DFT results

Formula & Symmetry & System & Method & Remark & Substitutional energy [eV] \\
\hline
chalcopyrite GeP$_{2}$Zn & #122 & tungsten on the germanium site, 1 in 10 & r2SCAN & - & 1.85 \\
GaIn$_{7}$S$_{3}$Se$_{5}$ & - & germanium on the indium site (site 1 of 7) in a sheet, 1 in 14 & r2SCAN & - & 1.88 \\
hexagonal Hf-Pd-Zn compound HfPdZn$_{4}$ & #191 & lithium on the zinc site, 1 in 24 & r2SCAN+D3(BJ)+SOC & doubtful: it includes the strain energy of another functional's geometry & 0.22 \\
Sn3Sb4 & C2/m & Bi substituting for Sn (site 1 of 3), 1 in 18 & HSE06 & - & 0.21 \\
Zn2BiVO6 & P-1 & Ge substituting for Bi, 1 in 4 & r2SCAN & - & 0.86 \\
tetragonal Ta-Ru-In compound TaRu$_{2}$In & #123 & tin on the indium site, 1 in 8 & MACE-MPA-0+D3(BJ) (machine-learned potential) & - & -0.06 \\
rhombohedral indium gallium aluminum nitride InGa$_{2}$Al$_{4}$N$_{7}$ & #160 & carbon on the nitrogen site (site 5 of 7), 1 in 21 & r2SCAN & - & 3.62 \\
monoclinic rubidium beryllium chloride RbBeCl$_{3}$ & #12 & barium on the rubidium site, 1 in 6 & SevenNet-0+D3(BJ) (machine-learned potential) & - & -2.17 \\